Computed values

the gas-phase reaction [Ga(SH)3]2 → 2 Ga(SH)3 was studied in ωB97M(2)//PBE0-D3(BJ) (remark: not checked against measurements), where its enthalpy of dissociation at 298 K equals 90.6 kJ/mol.
Within r2SCAN-D4//PBE0-D3(BJ), the gas-phase reaction [Hf(SMe)4]2 → 2 Hf(SMe)4 (remark: not checked against measurements) is found to have an enthalpy of dissociation at 298 K of 158.8 kJ/mol.
the gas-phase reaction [Ti(iPr)4]2 → 2 Ti(iPr)4 was studied in ωB97M-V//PBE0-D3(BJ) (remark: not checked against measurements; the dimer is a loose pair), where its enthalpy of dissociation at 298 K equals 24.3 kJ/mol, its ΔG (298 K, 1 bar) equals -33 kJ/mol, its ΔG (500 K, 1 bar) equals -74 kJ/mol and its ΔG (700 K, 1 bar) equals -115 kJ/mol.
Within PBE0-D3(BJ), the gas-phase reaction [BEt3]2 → 2 BEt3 (remark: not checked against measurements; the dimer is a loose pair) is found to have an enthalpy of dissociation at 298 K of 18.7 kJ/mol and a ΔS of reaction at T = 298 K and p = 1 bar of 155 J/(mol K).
Within r2SCAN+rVV10//PBE0-D3(BJ), the gas-phase reaction Mo2Cl8 → 2 MoCl4 (remark: not checked against measurements; a ground state's spin is unsure) is found to have a ΔH$_{diss}$(298 K) of 44.7 kJ/mol.
Within r2SCAN+rVV10//PBE0-D3(BJ), the gas-phase reaction Sc2Cl6 → 2 ScCl3 (remark: not checked against measurements) is found to have a ΔH$_{diss}$(298 K) of 201.0 kJ/mol.
Within ωB97M(2)//PBE0-D3(BJ), the gas-phase reaction [Ga(SiH3)3]2 → 2 Ga(SiH3)3 (remark: not checked against measurements) is found to have an enthalpy of dissociation at 298 K of 91.8 kJ/mol.
the gas-phase reaction [Al(OH)3]2 → 2 Al(OH)3 was studied in CCSD(T)//PBE0-D3(BJ) (remark: not checked against measurements), where its enthalpy of dissociation at 298 K equals 243.5 kJ/mol.
Within ωB97M-V//PBE0-D3(BJ), the gas-phase reaction [GeEt2]2 → 2 GeEt2 (remark: not checked against measurements; unsure, as CCSD(T) disagrees) is found to have an enthalpy of dissociation at 298 K of 136.9 kJ/mol, a ΔG (298 K, 1 bar) of 79 kJ/mol, a ΔG (500 K, 1 bar) of 37 kJ/mol and a ΔG (700 K, 1 bar) of -4 kJ/mol.
Within PBE0-D3(BJ), the gas-phase reaction [B(OMe)3]2 → 2 B(OMe)3 (remark: not checked against measurements; the dimer is a loose pair) is found to have an enthalpy of dissociation at 298 K of 21.8 kJ/mol and a ΔS of reaction at T = 298 K and p = 1 bar of 169 J/(mol K).
Within ωB97M(2)//PBE0-D3(BJ), the gas-phase reaction [AlMe2Br]2 → 2 AlMe2Br is found to have an enthalpy of dissociation at 298 K of 118.3 kJ/mol.
Within rev-vdW-DF2//PBE0-D3(BJ), the gas-phase reaction B2H6 → 2 BH3 (remark: not checked against measurements) is found to have a ΔH$_{diss}$(298 K) of 177.2 kJ/mol.
Within CCSD(T)//PBE0-D3(BJ), the gas-phase reaction [Zn(NMe2)2]2 → 2 Zn(NMe2)2 (remark: not checked against measurements) is found to have an enthalpy of dissociation at 298 K of 171.1 kJ/mol.
Within PBE0-D3(BJ), the gas-phase reaction [AlMe2(NH2)]2 → 2 AlMe2(NH2) (remark: not checked against measurements) is found to have an enthalpy of dissociation at 298 K of 240.0 kJ/mol and a ΔS of reaction at T = 298 K and p = 1 bar of 205 J/(mol K).
the gas-phase reaction [V(NEtMe)4]2 → 2 V(NEtMe)4 was studied in r2SCAN-D4//PBE0-D3(BJ) (remark: not checked against measurements; a ground state's spin is unsure; the dimer is a loose pair), where its enthalpy of dissociation at 298 K equals 17.0 kJ/mol.
Within ωB97M(2)//PBE0-D3(BJ), the gas-phase reaction [La(vinyl)3]2 → 2 La(vinyl)3 (remark: not checked against measurements) is found to have an enthalpy of dissociation at 298 K of 202.9 kJ/mol.
the gas-phase reaction [Hf(vinyl)4]2 → 2 Hf(vinyl)4 was studied in ωB97M-V//PBE0-D3(BJ) (remark: not checked against measurements), where its enthalpy of dissociation at 298 K equals 64.0 kJ/mol, its ΔG (298 K, 1 bar) equals -4 kJ/mol, its ΔG (500 K, 1 bar) equals -48 kJ/mol and its ΔG (700 K, 1 bar) equals -89 kJ/mol.
the gas-phase reaction [LaH3]2 → 2 LaH3 was studied in PBE0-D3(BJ) (remark: not checked against measurements), where its enthalpy of dissociation at 298 K equals 305.6 kJ/mol and its ΔS of reaction at T = 298 K and p = 1 bar equals 185 J/(mol K).
Within ωB97M-V//PBE0-D3(BJ), the gas-phase reaction [GaMe2(vinyl)]2 → 2 GaMe2(vinyl) (remark: not checked against measurements) is found to have an enthalpy of dissociation at 298 K of 61.6 kJ/mol, a ΔG (298 K, 1 bar) of -3 kJ/mol, a ΔG (500 K, 1 bar) of -45 kJ/mol and a ΔG (700 K, 1 bar) of -85 kJ/mol.
Within ωB97M(2)//PBE0-D3(BJ), the gas-phase reaction [BCl2Br]2 → 2 BCl2Br (remark: not checked against measurements; the dimer is a loose pair) is found to have an enthalpy of dissociation at 298 K of 8.5 kJ/mol.
the gas-phase reaction [InH2(OMe)]2 → 2 InH2(OMe) was studied in r2SCAN-D4//PBE0-D3(BJ) (remark: not checked against measurements), where its enthalpy of dissociation at 298 K equals 204.7 kJ/mol.
Within ωB97M(2)//PBE0-D3(BJ), the gas-phase reaction [ScH3]2 → 2 ScH3 (remark: not checked against measurements) is found to have an enthalpy of dissociation at 298 K of 257.3 kJ/mol.
Within CCSD(T)//PBE0-D3(BJ), the gas-phase reaction [BCl2(NEtMe)]2 → 2 BCl2(NEtMe) (remark: not checked against measurements) is found to have an enthalpy of dissociation at 298 K of 67.6 kJ/mol.
the gas-phase reaction [RuCp(CO)2]2 → 2 RuCp(CO)2 was studied in ωB97M-V//PBE0-D3(BJ) (remark: not checked against measurements; unsure, as CCSD(T) disagrees), where its enthalpy of dissociation at 298 K equals 179.8 kJ/mol, its ΔG (298 K, 1 bar) equals 116 kJ/mol, its ΔG (500 K, 1 bar) equals 71 kJ/mol and its ΔG (700 K, 1 bar) equals 27 kJ/mol.